First-principles data

| Compound | Space group | Method | Mean atomic volume [Å3/atom] |
|---|---|---|---|
| LaNi4In | F-43m | PBEsol | 14.8 |
| YScIn2N4 | #10 | vdW-DF-C09 | 12.8 |